Q: What does r²SCAN give for iron gallium aluminum selenide (FeGaAlSe4) in No. 16?
A: The bulk modulus is 47 GPa.